Calculated properties

| Crystal | Space group | Functional | Result |
|---|---|---|---|
| potassium silver carbide KAgC<sub>2</sub> | P4/mmm | DFT-PBEsol | Hill shear modulus 16.55 GPa; isotropic Young's modulus in the Voigt–Reuss–Hill (VRH) scheme 42.68 GPa; C11 29.31 GPa; C12 15.14 GPa; C13 1.85 GPa; C33 322.7 GPa |
| intermetallic Rh<sub>3</sub>Zn<sub>2</sub>Al | Cmmm | PET-OMAD-S (machine-learned potential) | Hill shear modulus 90.19 GPa; isotropic Young's modulus in the Voigt–Reuss–Hill (VRH) scheme 233.5 GPa; Poisson's ratio ν<sub>H</sub> in the Hill approximation 0.295; polycrystalline P-wave velocity 5.603 km/s; isotropic aggregate V<sub>S</sub> 3.023 km/s; Debye temperature (elastic) 426.4 K |
| Ga<sub>2</sub>InAl<sub>5</sub>Sb<sub>4</sub>As<sub>4</sub> | P1 | SevenNet-l3i5+D3(BJ) (machine-learned potential) | Hill shear modulus 14.68 GPa; isotropic Young's modulus in the Voigt–Reuss–Hill (VRH) scheme 40.64 GPa; maximum zone-centre vibrational frequency of the computational cell 375.5 cm^-1; mixing energy relative to Al<sub>5</sub>Ga<sub>3</sub>Sb<sub>4</sub>As<sub>4</sub> and Al<sub>5</sub>In<sub>3</sub>Sb<sub>4</sub>As<sub>4</sub> in the Cm structure 2.543 meV/atom; Poisson's ratio ν<sub>H</sub> in the Hill approximation 0.384; Vickers hardness (empirical model) 2.217 GPa |
| Pd<sub>4</sub>Co<sub>2</sub>Fe<sub>2</sub>As<sub>3</sub>P | Fmm2 | MACE-MPA-0 (machine-learned potential) | Hill shear modulus 44.06 GPa; isotropic Young's modulus in the Voigt–Reuss–Hill (VRH) scheme 121.9 GPa; maximum zone-centre vibrational frequency of the computational cell 353.1 cm^-1; mixing energy relative to FeCoPd<sub>2</sub>P<sub>2</sub> and FeCoPd<sub>2</sub>As<sub>2</sub> in the P-4m2 structure 1.023 meV/atom; Poisson's ratio ν<sub>H</sub> in the Hill approximation 0.383; polycrystalline P-wave velocity 5.024 km/s |